Computed values

Formula & Space group & Case & Method & Remark & Substitutional energy [eV] \\
\hline
antifluorite dimagnesium germanide & - & substitutional Y on the Mg site, on 1 of 32 sublattice sites & AM05 & - & -0.28 \\
L12 TaCo$_3$ & - & substitutional Fe on the Ta site, on 1 of 8 sublattice sites & r2SCAN & doubtful & 0.13 \\
CsCl-type BeTi & - & substitutional Cu on the Ti site, on 1 of 32 sublattice sites & MACE-MPA-0+D3(BJ) (machine-learned potential) & - & 0.62 \\
TiMo$_6$Al & Pm$\bar{3}$ & substitutional Ge on the Al site, on 1 of 4 sublattice sites & BEEF-vdW & doubtful: it includes the strain energy of another functional's geometry & 0.41 \\
rock-salt titanium mononitride & Fm$\bar{3}$m & substitutional Li on the Ti site, on 1 of 16 sublattice sites & HSE06 & - & 1.31 \\
Ag3Cu2 & I4/mmm & Ni substituting for Cu, 1 in 10 & HSE06 & doubtful: it includes the strain energy of another functional's geometry & 0.42 \\
GaAlCl4 & P21/c & S substituting for Cl (site 2 of 4), 1 in 16 & SCAN+rVV10 & doubtful: it includes the strain energy of another functional's geometry & 2.11 \\
α-PbO2-type stannic oxide & - & substitutional P on the O site, on 1 of 16 sublattice sites & r2SCAN+D3(BJ) & - & 6.47 \\